Ag3WO3F3 [R3]
functional: DFT-r2SCAN
electron Fröhlich parameter αe: 3.78
binding energy of the electron polaron: 111 meV
electron polaron effective mass: 1.5 m_e
αh: 10.0
mean LO phonon frequency ωLO: 28 meV